[r²SCAN] PtRh₂Co (space group I-4m2, tetragonal): nearest-neighbour bond length d(Co–Pt) = 2.67 Å, nearest-neighbour bond length d(Co–Rh) = 2.67 Å, Rh–Rh nearest-neighbor distance = 2.67 Å
[r²SCAN] ScKP₂O₇ (space group P2₁/c, monoclinic): elastic modulus c46 = 0.4 GPa
[r²SCAN+rVV10] Ca₅Po₄Se (space group Immm, orthorhombic): average net Bader charge per Ca atom = 1.46 e, average net Bader charge per Po atom = -1.44 e, average net Bader charge per Se atom = -1.54 e
[r²SCAN] RhCuCsF₆ (space group Imma, orthorhombic): electron band mass = 10.00 m_e